Computed values

Q: What does r2SCAN+rVV10 give for Zr2Sn (Cmmm)?
A: The N(E) within ~0.2 eV of E_F is 0.686 states/eV per atom.

Q: What does GGA-PBEsol give for Ca2PSb2 (Immm, no. 71)?
A: The N(E) within ~0.2 eV of E_F is 0.269 states/eV per atom.

Task: estimate the optB88-vdW result for intermetallic WAl (P-6m2, no. 187).
Answer: N(E) within ~0.2 eV of E_F 0.603 states/eV per atom and avg. Fermi velocity v_F 6.471 10⁵ m/s

Q: What does HISS give for intermetallic Cu3Sn (P63/mmc, no. 194) (+3% biaxial strain in the (11-20) plane)?
A: The N(E) within ~0.2 eV of E_F is 0.180 states/eV per atom, the energy difference ΔE with respect to the unstrained lattice is 13.42 meV per atom and the mean in-plane normal stress in the tension-positive convention is 5.250 GPa.

Task: estimate the PBEsol+SOC result for diiron silicide (P-3m1, no. 164) (+0.75% shear strain between [0001] and [11-20]).
Answer: N(E) within ~0.2 eV of E_F 0.587 states/eV per atom, largest on-site spin moment 2.516 μ_B and highest atom-resolved orbital moment m_L in absolute value 0.044 μ_B

Q: What does r²SCAN give for intermetallic Fe2Pt (Fd-3m, no. 227)?
A: The N(E) within ~0.2 eV of E_F is 0.451 states/eV per atom, the DOS spin polarization near E_F is -50.92 % and the largest on-site spin moment is 2.912 μ_B.

Q: What does vdW-DF2 give for CSiW2 (Imm2, no. 44)?
A: The N(E) within ~0.2 eV of E_F is 0.250 states/eV per atom and the avg. Fermi velocity v_F is 4.200 10⁵ m/s.

Q: What does r²SCAN give for As3In4N (Amm2, no. 38) (-2.25% biaxial strain in the (001) plane)?
A: The N(E) within ~0.2 eV of E_F is 0.112 states/eV per atom, the energy difference ΔE with respect to the unstrained lattice is 6.253 meV per atom and the mean in-plane normal stress in the tension-positive convention is -1.844 GPa.

Q: What does HSEsol give for ordered Sn0.5Ge0.5 (Pmna, no. 53) (+2% uniaxial strain along [010]) (remark: doubtful: the k-mesh, or the interpolation on it, may be too coarse)?
A: The N(E) within ~0.2 eV of E_F is 0.035 states/eV per atom.

Task: estimate the HSE result for intermetallic CuPt4 (I4/m, no. 87) (+1.6% biaxial strain in the (001) plane).
Answer: N(E) within ~0.2 eV of E_F 0.576 states/eV per atom, energy difference ΔE with respect to the unstrained lattice 3.683 meV per atom and mean in-plane normal stress in the tension-positive convention 2.547 GPa

Q: What does r2SCAN+SOC give for AlGa (P-6m2) (on the lattice of MgGa)?
A: The N(E) within ~0.2 eV of E_F is 0.414 states/eV per atom and the avg. Fermi velocity v_F is 15.27 10⁵ m/s.

Q: What does r2SCAN+D3(BJ) give for intermetallic TaW5 (Cmmm, no. 65) (-2.4% uniaxial strain along [001])?
A: The N(E) within ~0.2 eV of E_F is 0.333 states/eV per atom, the energy difference ΔE with respect to the unstrained lattice is 10.83 meV per atom and the uniaxial stress (tension positive) is -9.121 GPa.